Relaxed structures from a DFT study of interstitial Cu at the Ga core of the perfect 60° dislocation in GaAs (F-43m)

They can include metastable forms and reference structures, such as a clean host or a free molecule. Learned potentials proposed many of the starting structures, and made any amorphous part.

The defect in the dipole's cell (As288CuGa288, charge +1), relaxed in r2SCAN:
577
Lattice="18.9511 -19.7375 -0.8986 22.6495 19.7375 0.508 0 0 16.0337" pbc="T T T"
As 24.813 -0.423 -0.227
As 23.004 -3.703 0.01
Ga 18.328 -2.878 -0.003
Ga 25.305 -2.859 0.014
Ga 23.177 -6.167 0.138
As 16.094 -3.754 0.085
As 20.658 -16.858 0.212
Ga 23.037 -16.022 0.208
As 23.195 -13.555 0.236
As 25.607 -10.27 0.229
Ga 20.929 -9.449 0.221
As 20.872 -6.989 0.161
As 27.952 -6.913 0.203
Ga 16.265 -6.194 0.223
As 30.317 -3.419 0.168
Ga 16.131 -16.03 0.267
As 16.279 -13.578 0.328
Ga 25.558 -12.762 0.252
Ga 18.586 -12.737 0.265
As 18.625 -10.283 0.266
Ga 27.951 -9.434 0.27
Ga 30.286 -5.974 0.272
Ga 14.069 -9.48 0.387
As 14.01 -7.059 0.39
Ga 11.643 -3.02 0.416
As 11.136 -0.645 0.386
As 11.786 -10.29 0.513
Ga 32.846 -2.724 0.503
Ga 9.474 -6.371 0.622
As 7.162 -7.052 0.728
As 9.47 -3.989 0.745
As 40.452 -0.439 0.673
As 33.458 -0.304 0.711
Ga 35.894 0.458 0.687
As 36.462 2.871 0.84
Ga 5.173 -2.86 0.878
Ga 32.137 3.961 1.017
Ga 34.445 7.043 0.964
As 5.713 -0.443 1.075
Ga 8.139 0.33 1.068
Ga 1.22 0.444 1.052
As 8.825 2.745 1.139
As 32.134 6.351 1.062
As 29.903 3.109 1.171
As 11.314 6.007 1.249
Ga 29.814 10.28 1.17
Ga 11.356 3.452 1.265
Ga 13.648 6.928 1.324
Ga 27.558 7.077 1.251
As 13.655 9.455 1.272
As 27.522 9.494 1.264
Ga 16.002 10.271 1.348
Ga 25.336 13.58 1.345
Ga 25.427 3.757 1.433
As 18.402 6.155 1.409
As 25.307 6.197 1.363
Ga 20.708 6.984 1.407
As 20.669 9.445 1.379
Ga 22.974 10.282 1.355
As 23.029 12.738 1.383
As 16.067 12.76 1.357
Ga 18.429 13.555 1.398
As 25.507 16.034 1.423
As 14.44 -0.544 1.543
As 16.247 2.837 1.462
As 23.199 2.864 1.511
Ga 18.549 3.689 1.493
As 18.634 16.02 1.466
Ga 21.01 16.864 1.47
As 21.351 -0.438 1.748
Ga 16.666 0.388 1.667
Ga 23.604 0.426 1.732
As 28.261 -0.349 1.775
As 19.511 -3.715 2.023
Ga 21.784 -2.878 1.984
As 26.594 -3.651 2.056
Ga 14.927 -2.929 2.071
Ga 28.935 -2.763 2.111
Ga 30.251 0.907 2.101
Ga 19.545 -16.02 2.221
Ga 22.044 -12.731 2.24
As 22.093 -10.266 2.228
Ga 24.422 -9.45 2.223
As 17.419 -7.013 2.227
As 24.385 -6.973 2.158
Ga 19.695 -6.169 2.157
Ga 26.708 -6.131 2.183
As 17.205 -16.881 2.257
As 19.713 -13.562 2.262
Ga 15.185 -12.726 2.347
As 29.116 -10.313 2.291
Ga 17.485 -9.458 2.276
As 31.47 -6.878 2.3
As 15.2 -10.294 2.375
Ga 12.869 -6.266 2.412
Ga 33.848 -6.119 2.45
As 12.746 -3.854 2.4
Ga 10.639 -9.522 2.54
As 34.008 -3.633 2.498
As 10.613 -7.125 2.599
Ga 36.447 -2.859 2.566
As 36.965 -0.43 2.672
Ga 39.356 0.426 2.67
Ga 6.075 -6.213 2.758
Ga 8.461 -3.099 2.792
Ga 32.56 0.732 2.792
As 6.16 -3.782 2.856
Ga 35.466 3.793 2.866
As 35.543 6.212 2.945
As 33.176 3.082 2.987
As 9.049 -0.731 3.093
As 2.281 -0.418 3.051
Ga 4.659 0.435 3.079
As 5.212 2.864 3.108
Ga 7.658 3.622 3.138
Ga 30.997 7.111 3.091
As 30.966 9.511 3.149
Ga 28.754 3.911 3.183
As 7.762 6.115 3.161
As 28.717 6.313 3.238
Ga 10.139 6.893 3.232
As 12.665 2.707 3.307
Ga 12.483 10.325 3.255
Ga 26.398 10.292 3.292
As 26.429 12.73 3.334
Ga 13.142 0.234 3.425
As 26.592 2.919 3.432
Ga 14.982 3.639 3.422
As 14.875 6.128 3.353
As 21.88 6.162 3.418
Ga 17.202 6.968 3.398
Ga 24.157 7.013 3.371
As 17.177 9.447 3.362
As 24.112 9.459 3.354
Ga 19.507 10.264 3.382
As 19.572 12.731 3.401
Ga 21.903 13.563 3.397
Ga 24.439 16.886 3.443
As 19.759 2.861 3.524
Ga 22.032 3.707 3.5
As 22.102 16.021 3.465
As 17.889 -0.444 3.718
Ga 20.147 0.414 3.711
Ga 27.025 0.501 3.724
As 24.808 -0.43 3.778
As 23.006 -3.706 4.016
Ga 18.327 -2.878 4.004
Ga 25.308 -2.865 4.015
Ga 23.175 -6.169 4.146
As 16.094 -3.754 4.093
As 20.65 -16.859 4.218
Ga 23.032 -16.024 4.215
As 23.192 -13.557 4.244
As 25.606 -10.272 4.237
Ga 20.928 -9.451 4.23
As 20.87 -6.99 4.17
As 27.953 -6.915 4.209
Ga 16.266 -6.194 4.231
As 30.328 -3.427 4.187
Ga 16.132 -16.031 4.275
As 16.28 -13.579 4.335
Ga 25.556 -12.764 4.259
Ga 18.585 -12.738 4.274
As 18.624 -10.284 4.275
Ga 27.95 -9.436 4.276
Ga 30.292 -5.985 4.273
Ga 14.07 -9.479 4.395
As 14.01 -7.059 4.399
Ga 11.642 -3.021 4.425
As 11.137 -0.646 4.393
As 11.786 -10.289 4.521
Ga 32.868 -2.741 4.497
Ga 9.474 -6.374 4.631
As 7.162 -7.058 4.737
As 40.423 -0.434 4.669
As 33.52 -0.326 4.735
Ga 35.923 0.448 4.692
As 9.469 -3.992 4.754
As 36.47 2.868 4.846
Ga 5.176 -2.86 4.885
Ga 32.137 3.97 5.02
Ga 34.446 7.045 4.97
As 5.719 -0.444 5.082
Ga 8.143 0.33 5.076
Ga 1.203 0.444 5.055
As 8.827 2.744 5.146
As 32.133 6.356 5.074
As 29.902 3.11 5.166
Ga 29.815 10.271 5.178
Ga 11.357 3.452 5.273
As 11.315 6.005 5.257
Ga 13.648 6.927 5.333
Ga 27.572 7.047 5.276
As 13.654 9.452 5.28
As 27.529 9.473 5.282
Ga 25.443 3.751 5.43
As 18.4 6.154 5.416
As 25.312 6.191 5.371
Ga 20.706 6.983 5.414
As 20.668 9.444 5.386
Ga 15.998 10.275 5.356
Ga 22.972 10.281 5.365
As 23.03 12.736 5.39
As 16.059 12.766 5.359
Ga 18.421 13.56 5.404
Ga 25.335 13.583 5.351
As 25.51 16.035 5.429
As 16.245 2.837 5.47
As 23.209 2.863 5.519
Ga 18.546 3.688 5.501
As 18.616 16.026 5.465
Ga 20.995 16.866 5.474
As 14.439 -0.545 5.551
Ga 16.665 0.387 5.674
Ga 23.604 0.424 5.737
As 21.35 -0.438 5.755
As 28.257 -0.354 5.779
As 19.509 -3.716 6.029
Ga 21.78 -2.879 5.987
Ga 30.26 0.892 6.045
As 26.59 -3.654 6.063
Ga 14.927 -2.93 6.079
Ga 28.931 -2.766 6.112
Ga 19.547 -16.019 6.231
Ga 22.044 -12.732 6.249
As 22.093 -10.267 6.236
Ga 24.422 -9.451 6.23
As 17.418 -7.014 6.235
As 24.383 -6.975 6.166
Ga 19.694 -6.17 6.165
Ga 26.707 -6.133 6.186
As 17.207 -16.879 6.267
As 19.714 -13.562 6.271
As 29.116 -10.314 6.299
Ga 17.484 -9.458 6.284
As 31.47 -6.88 6.309
Ga 15.185 -12.727 6.353
As 15.2 -10.295 6.384
Ga 12.868 -6.268 6.421
As 12.746 -3.855 6.408
Ga 10.638 -9.526 6.549
Ga 33.848 -6.121 6.46
As 34.004 -3.633 6.516
As 10.612 -7.129 6.608
Ga 36.446 -2.863 6.578
As 36.968 -0.432 6.691
Ga 39.362 0.427 6.687
Ga 6.075 -6.213 6.764
Ga 8.461 -3.099 6.801
Ga 32.558 0.734 6.758
As 6.159 -3.782 6.865
Ga 35.469 3.794 6.865
As 2.285 -0.418 7.046
As 33.18 3.078 6.987
As 35.542 6.212 6.952
As 9.05 -0.731 7.102
Ga 4.662 0.436 7.081
As 5.212 2.864 7.113
Ga 7.659 3.622 7.144
Ga 30.997 7.106 7.104
Ga 28.788 3.838 7.23
As 7.762 6.115 7.168
Ga 10.139 6.892 7.24
As 30.965 9.506 7.16
As 12.664 2.706 7.316
As 28.735 6.26 7.267
Ga 12.483 10.323 7.263
Ga 26.394 10.299 7.293
As 26.427 12.735 7.34
Ga 13.142 0.234 7.434
As 26.591 2.923 7.446
Ga 14.982 3.639 7.431
As 14.874 6.128 7.362
As 21.877 6.161 7.424
Ga 17.202 6.967 7.406
Ga 24.155 7.007 7.377
As 17.178 9.445 7.367
As 24.111 9.455 7.361
Ga 19.507 10.263 7.388
As 19.574 12.729 7.401
Ga 21.904 13.563 7.402
Ga 24.442 16.887 7.446
As 19.758 2.86 7.529
Ga 22.031 3.706 7.503
As 22.105 16.021 7.461
As 17.887 -0.446 7.725
Ga 20.143 0.412 7.717
Ga 27.017 0.517 7.718
As 24.806 -0.43 7.783
As 22.996 -3.708 8.021
Ga 18.327 -2.88 8.012
Ga 25.293 -2.866 8.013
As 16.093 -3.756 8.101
As 20.66 -16.857 8.224
Ga 23.038 -16.022 8.222
As 25.607 -10.271 8.245
Ga 20.929 -9.451 8.238
As 20.87 -6.991 8.178
As 27.95 -6.916 8.216
Ga 16.263 -6.196 8.239
Ga 23.174 -6.17 8.153
As 30.305 -3.429 8.199
Ga 16.139 -16.027 8.286
As 16.28 -13.576 8.344
As 23.195 -13.555 8.252
Ga 25.558 -12.763 8.267
Ga 18.587 -12.737 8.283
As 18.624 -10.283 8.283
Ga 27.95 -9.437 8.282
Ga 30.283 -5.983 8.273
Ga 14.067 -9.484 8.403
As 14.008 -7.063 8.407
Ga 11.643 -3.021 8.434
As 11.136 -0.646 8.403
As 11.782 -10.298 8.53
Ga 32.837 -2.752 8.508
Ga 9.474 -6.373 8.639
As 7.161 -7.055 8.744
As 40.462 -0.44 8.663
As 33.478 -0.322 8.729
Ga 35.932 0.467 8.705
As 9.47 -3.991 8.763
Ga 5.173 -2.859 8.893
As 36.466 2.88 8.856
Ga 32.138 3.948 9.018
Ga 34.442 7.035 8.979
As 5.713 -0.442 9.09
Ga 8.139 0.33 9.084
Ga 1.227 0.445 9.056
As 32.128 6.338 9.086
As 8.825 2.745 9.155
As 29.953 2.985 9.24
Ga 29.813 10.276 9.184
Ga 11.356 3.452 9.282
As 11.314 6.007 9.266
Ga 13.648 6.927 9.343
Ga 27.561 7.064 9.264
As 13.655 9.454 9.289
As 27.524 9.485 9.279
Ga 25.434 3.745 9.445
As 18.401 6.154 9.424
As 25.309 6.188 9.377
Ga 20.706 6.983 9.423
As 20.667 9.445 9.394
Ga 16.003 10.268 9.362
Ga 22.972 10.282 9.371
As 23.028 12.738 9.398
As 16.07 12.757 9.36
Ga 18.432 13.551 9.409
Ga 25.334 13.585 9.359
As 25.506 16.037 9.437
As 16.246 2.836 9.478
As 23.2 2.863 9.524
Ga 18.547 3.688 9.508
As 18.641 16.016 9.46
Ga 21.016 16.863 9.476
As 14.44 -0.545 9.56
Ga 16.667 0.387 9.683
Ga 23.595 0.424 9.74
As 21.345 -0.441 9.761
As 28.216 -0.342 9.778
As 19.508 -3.717 10.039
Ga 21.78 -2.88 9.997
As 26.558 -3.657 10.063
Ga 14.927 -2.93 10.088
Ga 28.871 -2.744 10.096
Ga 19.559 -16.016 10.237
As 22.095 -10.265 10.245
Ga 24.423 -9.45 10.239
As 17.417 -7.014 10.244
As 24.382 -6.975 10.176
Ga 19.694 -6.171 10.174
Ga 26.704 -6.131 10.191
As 17.222 -16.874 10.272
As 19.719 -13.559 10.279
Ga 22.049 -12.73 10.257
As 29.118 -10.308 10.307
Ga 17.484 -9.459 10.292
As 31.485 -6.864 10.303
Ga 30.245 0.782 10.314
Ga 15.187 -12.727 10.363
As 15.198 -10.295 10.393
Ga 12.868 -6.267 10.429
As 12.746 -3.855 10.417
Ga 33.872 -6.137 10.463
As 34.052 -3.652 10.482
Ga 10.638 -9.525 10.557
As 10.612 -7.128 10.616
Ga 36.493 -2.871 10.573
As 37.04 -0.442 10.656
Ga 39.414 0.429 10.672
Ga 6.074 -6.212 10.773
Ga 8.46 -3.098 10.809
Ga 32.793 0.758 10.829
As 6.158 -3.78 10.872
Ga 35.482 3.794 10.886
As 33.164 3.126 11.026
As 35.539 6.213 10.965
As 9.049 -0.731 11.11
As 2.281 -0.416 11.062
Ga 4.66 0.437 11.093
As 5.213 2.865 11.123
Ga 30.989 7.11 11.108
Ga 7.66 3.623 11.154
Ga 28.767 3.884 11.205
As 7.763 6.117 11.178
As 28.717 6.293 11.246
As 30.963 9.511 11.165
As 12.665 2.706 11.324
Ga 10.141 6.894 11.25
Ga 12.485 10.322 11.275
Ga 26.394 10.299 11.299
As 26.426 12.735 11.347
Ga 13.142 0.234 11.443
As 26.591 2.913 11.449
Ga 14.983 3.637 11.439
As 14.875 6.126 11.37
As 21.878 6.161 11.432
Ga 17.203 6.966 11.415
Ga 24.155 7.01 11.383
As 17.179 9.445 11.377
As 24.11 9.457 11.368
Ga 19.509 10.263 11.398
As 19.575 12.729 11.414
Ga 21.905 13.564 11.412
As 19.757 2.859 11.538
Ga 22.029 3.706 11.513
As 22.104 16.023 11.476
Ga 24.441 16.889 11.457
As 17.889 -0.445 11.735
Ga 20.147 0.413 11.728
Ga 26.988 0.49 11.747
As 24.778 -0.437 11.792
As 22.995 -3.71 12.034
Ga 18.328 -2.879 12.022
Ga 25.292 -2.867 12.034
Cu 31.294 -0.914 11.986
As 16.094 -3.755 12.11
As 20.659 -16.856 12.236
Ga 23.039 -16.02 12.232
Ga 20.93 -9.449 12.247
As 20.869 -6.99 12.187
As 27.962 -6.881 12.226
Ga 16.265 -6.194 12.248
Ga 23.173 -6.171 12.164
As 30.294 -3.244 12.17
Ga 16.166 -16.01 12.293
As 23.199 -13.551 12.261
Ga 25.563 -12.757 12.276
Ga 18.594 -12.731 12.291
As 18.627 -10.279 12.292
As 25.614 -10.26 12.254
Ga 27.963 -9.425 12.294
Ga 30.326 -6 12.286
As 16.29 -13.565 12.353
Ga 14.069 -9.48 12.413
As 14.01 -7.059 12.416
Ga 11.642 -3.021 12.442
As 11.136 -0.646 12.411
As 11.785 -10.289 12.539
Ga 33.077 -2.742 12.521
Ga 9.473 -6.373 12.647
As 40.442 -0.433 12.689
Ga 36.136 0.487 12.693
As 7.161 -7.055 12.752
As 9.469 -3.991 12.771
As 33.742 -0.336 12.787
Ga 5.174 -2.859 12.902
As 36.503 2.906 12.869
Ga 34.445 7.046 12.992
As 5.715 -0.442 13.099
Ga 8.14 0.33 13.093
Ga 1.217 0.445 13.074
Ga 32.104 3.989 13.071
As 32.127 6.371 13.094
As 8.826 2.745 13.164
As 29.878 3.114 13.212
Ga 29.813 10.276 13.193
Ga 11.357 3.451 13.29
As 11.315 6.006 13.274
Ga 27.562 7.063 13.273
As 13.658 9.452 13.298
As 27.523 9.484 13.286
Ga 25.434 3.75 13.443
As 18.402 6.154 13.433
As 25.308 6.191 13.384
Ga 13.65 6.924 13.351
Ga 20.707 6.983 13.431
As 20.668 9.444 13.403
Ga 16.005 10.268 13.373
Ga 22.973 10.281 13.38
As 23.029 12.738 13.407
As 16.071 12.759 13.378
Ga 18.432 13.555 13.422
Ga 25.334 13.585 13.367
As 25.507 16.037 13.446
As 16.246 2.837 13.487
As 23.202 2.863 13.533
Ga 18.547 3.688 13.517
As 18.634 16.021 13.485
Ga 21.011 16.868 13.492
As 14.44 -0.544 13.569
Ga 16.667 0.387 13.692
As 21.347 -0.439 13.776
As 28.217 -0.322 13.811
Ga 23.599 0.425 13.763
Ga 30.322 0.8 13.76
As 19.509 -3.716 14.049
Ga 21.781 -2.879 14.01
As 26.578 -3.65 14.083
Ga 14.928 -2.929 14.096
Ga 28.892 -2.715 14.142
Ga 19.556 -16.016 14.25
Ga 24.425 -9.448 14.249
As 24.386 -6.972 14.183
Ga 19.694 -6.17 14.183
Ga 26.708 -6.125 14.213
As 17.219 -16.875 14.288
As 19.718 -13.559 14.288
Ga 22.048 -12.729 14.266
As 22.096 -10.264 14.253
As 29.118 -10.308 14.317
Ga 17.484 -9.459 14.302
As 17.417 -7.014 14.253
As 31.479 -6.863 14.337
Ga 15.184 -12.729 14.373
As 15.198 -10.296 14.401
Ga 12.869 -6.265 14.438
As 12.747 -3.853 14.425
Ga 33.864 -6.131 14.479
Ga 10.639 -9.521 14.567
As 10.613 -7.124 14.624
As 34.042 -3.645 14.573
Ga 36.481 -2.862 14.601
As 37.012 -0.434 14.736
Ga 39.395 0.429 14.716
Ga 32.586 0.701 14.716
Ga 6.074 -6.212 14.781
Ga 8.46 -3.098 14.817
As 6.158 -3.78 14.881
Ga 35.457 3.784 14.894
As 33.16 3.065 15.005
As 35.539 6.206 14.97
As 9.048 -0.73 15.119
As 2.282 -0.418 15.073
Ga 4.66 0.436 15.102
As 5.213 2.865 15.133
Ga 30.989 7.119 15.126
Ga 7.659 3.623 15.163
Ga 28.746 3.898 15.236
As 7.763 6.117 15.187
As 30.964 9.518 15.177
As 12.665 2.707 15.333
As 28.715 6.305 15.265
Ga 10.141 6.893 15.257
Ga 12.484 10.323 15.277
Ga 26.394 10.3 15.307
Ga 14.984 3.638 15.448
As 14.876 6.127 15.379
As 21.878 6.162 15.441
Ga 17.204 6.966 15.424
Ga 24.156 7.01 15.393
As 17.18 9.445 15.387
As 24.111 9.457 15.377
Ga 19.51 10.263 15.407
As 19.575 12.73 15.425
As 26.427 12.736 15.355
Ga 21.905 13.564 15.421
Ga 13.142 0.234 15.451
As 19.758 2.86 15.547
As 26.574 2.936 15.466
Ga 22.031 3.707 15.522
As 22.104 16.022 15.487
Ga 24.441 16.887 15.467
As 17.888 -0.445 15.744
Ga 20.145 0.413 15.738
Ga 27.023 0.537 15.77
